Computed values

1. isolated neutral Cl–La atom pair, lowest electronic state found, relative to the separate atoms: scalar-relativistic r2SCAN (remark: not checked against measurements; r2SCAN's free La atom has a configuration that isn't the lowest in CCSD(T)) interaction energy (1.6 Å apart) 12.59 eV, interaction energy (1.8 Å apart) 2.731 eV, interaction energy (2 Å apart) -2.112 eV, interaction energy (2.2 Å apart) -4.359 eV
2. an isolated pair of neutral Te and Ir atoms, lowest electronic state found, relative to the separate atoms: scalar-relativistic r2SCAN (remark: not checked against measurements; lacks spin-orbit coupling, which matters here) interaction energy (1.2 Å apart) 131.7 eV, interaction energy (1.3 Å apart) 84.12 eV, interaction energy (1.4 Å apart) 53.07 eV, interaction energy (1.5 Å apart) 32.36 eV, interaction energy (1.6 Å apart) 18.89 eV, interaction energy (1.8 Å apart) 4.556 eV
3. isolated neutral Na–Hf atom pair, lowest electronic state found, relative to the separate atoms: scalar-relativistic Hartree-Fock (remark: not checked against measurements) interaction energy (0.25 Å apart) 7562.4 eV, interaction energy (0.3 Å apart) 4844.9 eV, interaction energy (0.35 Å apart) 3206.2 eV, interaction energy (0.4 Å apart) 2212.4 eV, interaction energy (0.45 Å apart) 1578.5 eV, interaction energy (0.5 Å apart) 1149.7 eV
4. an isolated pair of neutral C and Si atoms, lowest electronic state found, relative to the separate atoms: scalar-relativistic PBE0 (remark: not checked against measurements) interaction energy (1.3 Å apart) 0.664 eV, interaction energy (1.4 Å apart) -1.890 eV, interaction energy (1.5 Å apart) -3.466 eV
5. an isolated pair of neutral Be and Cl atoms, lowest electronic state found, relative to the separate atoms: scalar-relativistic MP2 (remark: not checked against measurements) interaction energy (1.3 Å apart) 1.181 eV, interaction energy (1.4 Å apart) -1.446 eV, interaction energy (1.5 Å apart) -3.005 eV
6. an isolated pair of neutral Ar and Kr atoms, lowest electronic state found, relative to the separate atoms: scalar-relativistic PBE0 (remark: the same calculation in r2SCAN missed its lab check on noble gases' repulsion below 80 eV) interaction energy (0.5 Å apart) 1244.9 eV, interaction energy (0.6 Å apart) 709.4 eV, interaction energy (0.7 Å apart) 444.0 eV, interaction energy (0.8 Å apart) 294.4 eV, interaction energy (0.9 Å apart) 199.8 eV, interaction energy (1 Å apart) 136.5 eV
7. isolated neutral Co–Cd atom pair, lowest electronic state found, relative to the separate atoms: scalar-relativistic PBE0 (remark: not checked against measurements) interaction energy (1.3 Å apart) 40.45 eV, interaction energy (1.4 Å apart) 26.80 eV, interaction energy (1.5 Å apart) 17.53 eV, interaction energy (1.6 Å apart) 11.35 eV, interaction energy (1.8 Å apart) 4.513 eV, interaction energy (2 Å apart) 1.534 eV
8. an isolated pair of neutral F and In atoms, lowest electronic state found, relative to the separate atoms: scalar-relativistic Hartree-Fock (remark: not checked against measurements) interaction energy (1.1 Å apart) 45.68 eV, interaction energy (1.2 Å apart) 26.35 eV, interaction energy (1.3 Å apart) 14.03 eV, interaction energy (1.4 Å apart) 6.394 eV, interaction energy (1.5 Å apart) 1.767 eV, interaction energy (1.6 Å apart) -0.955 eV